Simulation summary

Calculations on Al(CH$_3$CH(CH$_2$)CH$_3$)I2* on Al/Sc-terminated Al$_3$Sc(111) with r2SCAN+rVV10//rev-vdW-DF2 (remark: the same calculation in rev-vdW-DF2 missed its lab check; some starts fell apart, so it may be short-lived) yield an adsorbate binding energy (negative = attractive) of -2.48 eV and a ΔE$_{form}$ (ref. Al(s), CH$_4$(g), HI(g), H$_2$(g)) of -1.64 eV. Calculations on C$_2$H$_6$ adsorbate on a bare silicon (100) substrate, p(2×2) buckled-dimer surface (undissociated, 0.85 molecules/nm²) with RPBE-D3//r2SCAN+rVV10 (remark: the same calculation in r2SCAN+rVV10 missed its lab check) yield an electronic adsorption energy ΔE$_{ads}$, exothermic negative of -0.24 eV. Calculations on CH3 adsorbed on α-quartz SiO2(0001) with 9.7 geminal silanols per nm² (coverage 0.70 per nm², intact) with r2SCAN+rVV10 (remark: this method missed its lab check) yield an electronic adsorption energy ΔE$_{ads}$, exothermic negative of -0.18 eV. With RPBE-D3//r2SCAN+rVV10, we obtain for hexafluoroacetylacetone (enol) adsorbed on bare anatase TiO2(101) (undissociated, 0.86 molecules/nm²) (remark: not checked against measurements; at best metastable, as a reacted form is lower in r2SCAN+rVV10) an electronic adsorption energy ΔE$_{ads}$, exothermic negative of -0.22 eV.